Computed values

r2SCAN on r2SCAN+rVV10 geometries gives adsorbed atomic Cl on clean Cu(111) (coverage 1.14 per nm²) a work function after adsorption of 4.95 eV.
DD-r2SCAN predicts that Si on the Ga site neighboring a vacant Ga site in CuAu-I ordered InGaAs2 in P-4m2 (an ordered alloy, in its lowest form at each charge) (remark: not checked against measurements) has a ΔV_rel (q = -1, EF = EV) of -15.6 Å^3, a relaxation volume in charge state -1 with the Fermi level at the conduction band minimum of -31.6 Å^3, a strain derivative of the defect formation energy, dE_f/dε, for biaxial tension in the (001) plane, q = -1, EF at the VBM of 44 meV/%, a min ∂E_form/∂ε for uniaxial stress along tetragonal [100], tension positive, minimum taken over orientations, charge state q = -1, εF = VBM of 18 meV/% and a max. dE_f/dε over orientations (uniaxial stress ∥ [100], tetragonal cell, tensile ε > 0, q = -1, EF = E_VBM) of 25 meV/%.
r2SCAN with semicore states gives a Ga atom (bonded to 4 O at 1.79 to 1.94 Å) (the lower in coupling of 2 such) in amorphous ternary oxide containing gallium and zinc in a mole ratio of 1 to 5 (defect-free, quenched sample 2) (remark: such values missed their lab check; a learned potential made the glass) a ⁷¹Ga quadrupole coupling C_Q (eQV_zz/h) of -25.1 MHz.
PBE0-D3(BJ)//ωB97X-D3(BJ) predicts that O⁻ production by DEA to gas-phase SiH3OO with SiH3O as the neutral fragment (parent molecule: silylperoxyl radical) (remark: not checked against measurements) has a thermochemical threshold at 0 K of 1.30 eV.
ωB97M-V//ωB97X-D3(BJ) predicts that the gas-phase ion-pair formation e⁻ + tBuCOOH → CH3C(CH2)(CH3)C(O)OH⁺ (rearranged) + H⁻ + e⁻ (parent molecule: pivalic acid) (remark: not checked against measurements) has a thermochemical threshold at 0 K of 10.20 eV.
PBEsol + transition-state theory with r2SCAN vibrations gives Mo3Al in Pm-3n (stoichiometric crystal) (remark: the same calculation in r2SCAN missed its lab check on diffusion in compounds; a lower path may exist) an Arrhenius activation energy of the Mo net-transport diffusion coefficient (not the tracer one) at 300 °C of 4.80 eV, a log10 D_Mo (cm²/s) at 100 °C, net transport, not tracer of -65.7, a log10 D_Mo (cm²/s) at 300 °C, net transport, not tracer of -43.0 and a log10 D_Mo (cm²/s) at 400 °C, net transport, not tracer of -36.8.
scalar-relativistic r2SCAN gives an isolated neutral Co–Ag atom pair (lowest electronic state found, head-on collision, by centre-of-mass energy) (remark: not checked against measurements) a minimum approach distance at an energy of 300 eV of 0.824 Å, a minimum approach distance at an energy of 1000 eV of 0.607 Å and a minimum approach distance at an energy of 3000 eV of 0.4343 Å.
r²SCAN gives an In atom (with a share of the trapped electrons; neighbours O at 2.10, 2.11, 2.48 and 2.49 Å; H at 1.95 Å; nearest metal In at 2.77 Å; 1.43 Å from the defect) at an O vacancy holding one H (charge -1; as H on metal; the missing O was bonded to 2 In and 1 Ga; nearest metals In at 1.4 Å, In at 2.1 Å, Ga at 2.7 Å, Ga at 3.2 Å and Zn at 3.2 Å) in amorphous InGaZnO4 of low density (5.53 g/cm³) (remark: a learned potential made the glass; it may ionize in a larger cell; metals trap two of the electrons, and in HSE06 such forms are almost never as stable as charge +1) a change in s-orbital occupation in the atomic sphere relative to the same atom in the defect-free structure of 0.12.
PBE0-D3(BJ)//ωB97X-D3(BJ) gives the gas-phase dissociative electron attachment e⁻ + Hf(SiH3)(OMe)3 → Hf(SiH3)(OMe)2 + OCH3⁻ (remark: not checked against measurements) a thermochemical threshold at 0 K of 3.87 eV.
r²SCAN predicts that interstitial H near the interface of pseudomorphic Si0.5Ge0.5 on Si(001) (0.0 Å into the Si from interface 1, bonded to 1 Ge + 1 Si at charge +1, bonded to 1 Si at charge -1, Fermi level at the VBM of Si0.5Ge0.5, against H2 molecules) (remark: one site in one model; not checked against measurements) has a formation energy (q = +1) of 1.53 eV, a formation energy (q = 0) of 1.72 eV and a formation energy (q = -1) of 1.58 eV.
one-shot HSE06 on r2SCAN+rVV10 orbitals and geometries gives a substrate-free ZrO2 film 2 cation layers thick, cut parallel to the (111) plane of the non-polar Pbcn crystal (indexed on a 5.0 × 5.6 × 5.2 Å cell, bare) (remark: not checked against measurements; the Pbcn crystal isn't quite a minimum; it may have no barrier to the lower form; only metastable; the k-mesh can miss a band edge) an electron affinity (EA) based on the bulk conduction band edge, averaged over the top and bottom surfaces of 1.65 eV.
r2SCAN+rVV10 predicts that the reaction O-H* + Ru(tmm)(CO)3 → O-Ru(CO)3(tmm·H)* (Ru(tmm)(CO)3 = tricarbonyl(trimethylenemethane)ruthenium) on β-Si3N4(0001) slab carrying 6.0 OH and 6.0 NH surface groups per nm² (1.50 nm² cell) (remark: not checked against measurements; the slab has a lower form) has a reaction energy from the separated reactants to the adsorbed products of -0.59 eV.
r2SCAN + SOC + Boltzmann transport with a constant relaxation time predicts that Mo2OsB2 in Pnnm (r2SCAN structure, axes c < a < b) (remark: the same calculation in r2SCAN missed its lab check on Hall coefficients for a constant mean free path) has a 295 K ordinary Hall coeff. (low field, B along a, − for electrons, + for holes) of -1.64 ×10⁻¹⁰ m³/C, an initial slope dρ_H/dB of the ordinary Hall resistivity for B ∥ b at 295 K (negative if electron-like) of -0.514 ×10⁻¹⁰ m³/C, an ordinary weak-field Hall coefficient at 295 K with the field along the c axis (negative for electron-like carriers) of 2.24 ×10⁻¹⁰ m³/C and a low-field ordinary Hall constant at 295 K, averaged over field directions (positive if hole-like) of 0.029 ×10⁻¹⁰ m³/C.
r2SCAN+rVV10//rev-vdW-DF2 predicts that the dissociation of adsorbed HCOOH into adsorbed COOH and H on F-precovered Mo(110) (7.1 F atoms per nm²) (1.12 nm² cell) (remark: the same calculation in rev-vdW-DF2 missed its lab check on clean surfaces' barriers; the layer rearranges into a higher form than its reference, and a lower one may exist; the barrier may be too high, as the path starts above the reactants' lowest state) has an intrinsic activation energy of the surface step, from the adsorbed reactant of 0.49 eV.
rev-vdW-DF2//r2SCAN+rVV10 gives the reaction Hf(NMe2)4 → C8H23HfN4* + H* (by C-H scission; Hf(NMe2)4 = tetrakis(dimethylamido)hafnium) at a full inhibitor layer of benzenethiol (bound by PhSH → C6H5* + S* + ½ H2; 2.0 per nm²), less one molecule per cell, on clean W(110) (1.48 nm² cell) (remark: not checked against measurements) an ETS relative to the separated reactants of -0.81 eV, an activation energy from the adsorbed state of 0.51 eV, a transition-state energy difference between the inhibited and uninhibited surfaces (inhibited − uninhibited, each at its best site) of 2.23 eV and a reaction energy from the separated reactants to the adsorbed products of -1.82 eV.
a mean-field microkinetic model on rev-vdW-DF2 (worse than guessing on published processes) predicts that thermal ALD of NiSi on Ni/Si-terminated NiSi(111) from NiCp2, then SiHCl3, then H2 (doses: 10 Pa for 2 s then 100 Pa for 10 s then 100 Pa for 10 s, with 5 s purges) (remark: this model missed its lab check; the model has no sink for the precursor's carbon, so any that stays limits growth; some by-products' volatility is assumed; no growth of NiSi, with solid C favoured; that may be false, as this functional puts deposition too far uphill) has a net areal density of Ni atoms added per cycle at 300 °C of 0.00 atoms/nm², a net areal density of Si atoms added per cycle at 300 °C of 0.00 atoms/nm², a net areal density of Ni atoms added per cycle at 400 °C of 0.047 atoms/nm² and a net areal density of Si atoms added per cycle at 400 °C of 0.034 atoms/nm².
ωB97M-V without VV10//ωB97X-D3(BJ) gives gaseous PtH (name: platinum monohydride) (remark: not checked against measurements) a static isotropic electronic polarizability α_iso of 5.37 Å^3.
PBE0-D3(BJ) gives the gas-phase reaction AlCl3(SMe2) → AlCl3 + Me2S an interatomic distance from aluminum to the sulfur atom of the leaving ligand in the reactant of 2.384 Å, a summed Wiberg-Mayer bond order to the departing ligand of 0.52, a reciprocal of the compliance constant of the bond that breaks of 99 N/m, a QTAIM charge of the leaving ligand in the reactant of 0.05 e and a De to unrelaxed fragments of 168 kJ mol⁻¹.
rev-vdW-DF2 gives one Ag dopant at a first-layer Rh lattice site of the Rh(110) slab (remark: this method missed its lab check on pure metals) an E_f(Ag_Rh) with respect to solid Ag and Rh of -0.30 eV and an E_segr from a like site at 5.2 Å depth to this site (negative if exothermic) of -1.39 eV.
rev-vdW-DF2//r2SCAN+rVV10 gives the reaction O-H* + MoOF4 → O-MoOF3* + HF at a full inhibitor layer of bis(dimethylamino)dimethylsilane (bound by SiMe2(NMe2)2 + H* → SiC4H12N* + C2H7N; 1.8 per nm²) on amorphous Al2O3 with 7.2 OH/nm² (1.11 nm² cell) (remark: not checked against measurements; a higher saddle may lie on the way; one patch of a glass that a learned potential made; the slab has a lower form) an ETS relative to the separated reactants of -0.73 eV, an activation energy from the adsorbed state of 0.34 eV and a transition-state energy difference between the inhibited and uninhibited surfaces (inhibited − uninhibited, each at its best site) of 0.31 eV.
r²SCAN gives interstitial H in amorphous In-Ga-Zn oxide (In:Ga:Zn = 3:1:1) (charge -1, as a hydroxyl whose O is bonded to Zn at 1.88 Å, In at 2.19 Å, with the next O 1.94 Å from H) (remark: a learned potential made the glass; this method's wavenumbers just missed their lab check) an ω(O-H), harmonic stretch of 3602 cm-1, a R_O-H of 0.973 Å and a net charge on H by Bader partitioning of 0.60 e.
r2SCAN+rVV10 on r2SCAN geometries gives an extra Sr atom in hydrogenated amorphous silicon nitride (SiN:H) with 20% H (charge 0, mean over cells) (remark: not checked against measurements; the glass is a bond-switching model; a lower path may be missing; the guest binds to a flaw of the glass in some cells) a diffusion barrier for 10 Å of travel starting at the global-minimum site of 3.68 eV.
ωB97M-V/SMD//B3LYP-D4 gives the aqueous reaction SiH(OH)2-NHSiH3 + HF2⁻ (Si–N scission, SiN_x cluster model) (3 further explicit waters, etchant at 1 mol/L, associative path) (remark: this method missed its lab check) a product complex (PC) electronic energy relative to infinitely separated reactants of -89.4 kJ mol⁻¹.
ωB97M-V//ωB97X-D3(BJ) gives the gas-phase dissociation HfBr(NMe2)2 → HfBr(NMe2) + NMe2 (remark: not checked against measurements; the spin-orbit correction may lower a closed shell slightly too much) a bond strength (BDE, 0 K) of 3.82 eV.
r²SCAN predicts that Nb5GaSn2 in I4/mcm (r2SCAN structure) has a specific Sharvin conductance, (001) plane of 0.410 ×10¹⁵ S/m², a specific Sharvin conductance, (100) plane of 0.285 ×10¹⁵ S/m², a specific Sharvin conductance, (110) plane of 0.287 ×10¹⁵ S/m², a specific Sharvin conductance, (101) plane of 0.404 ×10¹⁵ S/m² and a specific Sharvin conductance, (111) plane of 0.392 ×10¹⁵ S/m².
RPBE predicts that a 2-atom Zn cluster on bare TiN(111), ending in Ti (lowest form found, unreacted with the surface) (remark: the same calculation in r2SCAN+rVV10 missed its lab check; the slab's magnetism may be an artefact) has an energy released per atom when isolated adatoms aggregate into the cluster (positive if exothermic) of 0.04 eV, a detachment energy of one atom to an isolated adatom of 0.08 eV, a formation energy per atom with respect to bulk metal of -0.51 eV and a per-atom atomization energy of the supported cluster, to free atoms and the bare surface of 1.25 eV.
ωB97X-D3(BJ) predicts that gaseous Zr(OEt)4⁺ (doublet, cation of: tetraethoxozirconium) has a shortest central atom–ligand distance d(Zr–O) of 1.883 Å, a longest Zr(center)–O(ligand) distance of 2.232 Å, a smallest ∠(O–Zr–O) of 104 deg and a widest O–Zr–O angle of 113 deg.
PBE0-D3(BJ)//ωB97X-D3(BJ) predicts that the electron-induced loss of a singly charged hydrogen cation from gas-phase AlH3(CO) leaving neutral AlH2(CO) and 2 free electrons (remark: not checked against measurements) has a thermochemical threshold at 0 K of 16.56 eV.
r2SCAN+rVV10 predicts that the reaction Al-O + NH3 → Al-NH2 + H-O of one molecule with one Al-O bond in Zr2Al2O7 glass (at one 1.85 Å bond picked as typical, with the attacked Al bonded to 6 O, and the leaving O to 2 Al and 1 Zr at angles of 111° and 114° to the bond) (remark: barely checked against measurements; a learned potential made the glass; other bonds change too; probably about 0.2 eV too low, to judge by coupled cluster on molecules; the search is unsure in glasses with a metal; the attacked bond doesn't fully break) has a saddle-point energy (isolated molecule + pristine glass taken as zero) of 2.53 eV and a transition-state energy above the molecule's lowest state beside the bond of 0.28 eV.
r2SCAN+rVV10 gives a 5-layer stack of BN in Ab Bc Cb Bc Cb stacking (sites lettered from the bottom, anions in capitals) a unit-cell parameter frozen at the single-layer value of 2.498 Å.
r2SCAN+rVV10 gives the etch step (*O)2SiCl2 + HF(g) → (*O)SiCl2F + *OH (HF breaking the Si-O back bond; once the site has reacted with 1 HCl) on α-cristobalite SiO2(101) slab terminated by 4.9 single Si–OH groups per nm² of surface (1.63 nm² cell) (remark: charges from the smooth valence density) a net charge of the gas-derived atoms at the transition state from Bader analysis of -0.10 e and a net Bader charge on the atoms originating from the gas, with the products adsorbed of -0.16 e.
PBEsol ΔSCF on HSE06 geometries predicts that a Ga atom (bonded to 6 O at 1.87 to 2.28 Å; 3.1 Å from the defect's centre; at the interface) at an O vacancy (charge 0; 2.8 Å into the amorphous In3GaZn2O8 from the interface) in a stack of amorphous Al2O3 on amorphous In3GaZn2O8 (remark: atoms' shifts narrowly missed their lab check; one small model of the interface; includes a wider rearrangement of the stack) has a final-state contribution to the Ga 2p core-level shift relative to the same atom without the defect of 0.02 eV.